the gas-phase ligand exchange SnCl2 + Si(CH3)3(N(CH3)2) → Sn(N(CH3)2)Cl + SiCl(CH3)3 was studied in PW6B95-D3(BJ)//ωB97X-D3(BJ) (remark: not checked against measurements), where its ΔrH(298 K) equals 16.5 kJ mol⁻¹.
IrH(CO)4 + Zn(C2H5)2 → Ir(C2H5)(CO)4 + ZnH(C2H5) (gas-phase ligand exchange) was studied in PW6B95-D3(BJ)//ωB97X-D3(BJ) (remark: not checked against measurements), where its ΔrH(298 K) equals 43.2 kJ mol⁻¹.
Within PW6B95-D3(BJ)//ωB97X-D3(BJ), the gas-phase abstraction Ru(EtCp)2 + F → Ru(cyclo[C(CH2CH2)CHCHCHCH])(EtCp) + HF (remark: the same calculation in ωB97M-V missed its lab check on transition metals' reaction enthalpies) is found to have a ΔrH(298 K) of -141.0 kJ mol⁻¹.
ZrF4 + GeH4 → ZrHF3 + GeH3F (gas-phase ligand exchange) was studied in PW6B95-D3(BJ)//ωB97X-D3(BJ) (remark: not checked against measurements), where its ΔrH(298 K) equals 165.2 kJ mol⁻¹.
the vapor-phase reaction of the amidinate Rh(Me-amd)(CO) with HI yielding RhH(Me-amd)I(CO) (Me-amd: N,N'-dimethylacetamidinate) was studied in PBE0-D3(BJ)//ωB97X-D3(BJ) (remark: the same calculation in ωB97M-V missed its lab check on transition metals' reaction enthalpies), where its ΔrH(298 K) equals -181.8 kJ mol⁻¹.
Ta(CH3)3Cl2 + AlCl3 → Ta(CH3)2Cl3 + Al(CH3)Cl2 (gas-phase ligand exchange) was studied in PW6B95-D3(BJ)//ωB97X-D3(BJ) (remark: not checked against measurements), where its ΔrH(298 K) equals -19.7 kJ mol⁻¹.
the bimolecular gas-phase abstraction step OH + RuH2(PF3)4 → H2O + RuH(PF3)4 was studied in PW6B95-D3(BJ)//ωB97X-D3(BJ) (remark: the same calculation in ωB97M-V missed its lab check on transition metals' reaction enthalpies), where its ΔrH(298 K) equals -175.2 kJ mol⁻¹.
the oxidative addition reaction MoBr4 + CH3OH → MoH(CH3O)Br4 in the gas phase was studied in ωB97M-V//ωB97X-D3(BJ) (remark: this method missed its lab check on transition metals' reaction enthalpies), where its ΔrH(298 K) equals 120.8 kJ mol⁻¹, its Gibbs free energy of reaction at 100 °C and 1 bar equals 178.7 kJ mol⁻¹, its Gibbs free energy of reaction at 200 °C and 1 bar equals 194.1 kJ mol⁻¹, its Gibbs free energy of reaction at 300 °C and 1 bar equals 209.1 kJ mol⁻¹ and its Gibbs free energy of reaction at 400 °C and 1 bar equals 224.0 kJ mol⁻¹.
the gas-phase ligand exchange WH2Cl3 + BH3 → WH3Cl2 + BH2Cl was studied in PBE0-D3(BJ)//ωB97X-D3(BJ) (remark: not checked against measurements; a structure keeps a stray imaginary mode; strong spin-orbit coupling is left out), where its ΔrH(298 K) equals 4.7 kJ mol⁻¹.
Within PW6B95-D3(BJ)//ωB97X-D3(BJ), the reaction of B(CH3)3 with HI to form BI(CH3)2 and CH4 in the gas phase is found to have a ΔrH(298 K) of -74.2 kJ mol⁻¹.
the gas-phase protolysis GeCl4 + HN(CH3)2 → GeCl3N(CH3)2 + HCl was studied in r2SCAN-D4//ωB97X-D3(BJ), where its ΔrH(298 K) equals 30.8 kJ mol⁻¹.
the gas-phase protolysis RuCl4 + HCOOH → Ru(HCOO)Cl3 + HCl was studied in r2SCAN-D4//ωB97X-D3(BJ) (ωB97X-V for some structures) (remark: the same calculation in ωB97M-V missed its lab check on transition metals' reaction enthalpies; a ground state's spin is unsure), where its ΔrH(298 K) equals 3.5 kJ mol⁻¹.
TaCl5 + GeH4 → TaHCl4 + GeH3Cl (gas-phase ligand exchange) was studied in PW6B95-D3(BJ)//ωB97X-D3(BJ) (remark: not checked against measurements), where its ΔrH(298 K) equals 57.1 kJ mol⁻¹.
Within PBE0-D3(BJ)//ωB97X-D3(BJ), the reaction of SiH2I2 with CH3CH(CH3)OH to form SiH2IOCH(CH3)2 and HI in the gas phase is found to have a ΔrH(298 K) of -19.8 kJ mol⁻¹.
Within PW6B95-D3(BJ)//ωB97X-D3(BJ), the homogeneous gas reaction RuOF4 + H2S → Ru(OH)(SH)F4 (addition route) (remark: not checked against measurements; spin-contaminated) is found to have a ΔrH(298 K) of -40.3 kJ mol⁻¹.
the gas-phase reaction CH3CH2NH2 → CH2NH2 + CH3 was studied in r2SCAN+rVV10//PBE0-D3(BJ) (remark: not checked against measurements), where its ΔrH(298 K) equals 311.2 kJ mol⁻¹.